Simulation summary

With DFT (r2SCAN), we obtain for Li4CaGd2Al2N6 (C2/m) a bulk modulus of 116 GPa.

Calculations on Gd4NiHf2O12 (P1, triclinic) with DFT (r2SCAN) yield a bulk modulus of 152 GPa.

With DFT (r2SCAN), we obtain for Hf9W4S (P63/mmc) a bulk modulus of 143 GPa.

Calculations on Pa3Si (Pm-3m, cubic) with DFT (PBEsol) yield a bulk modulus of 123 GPa.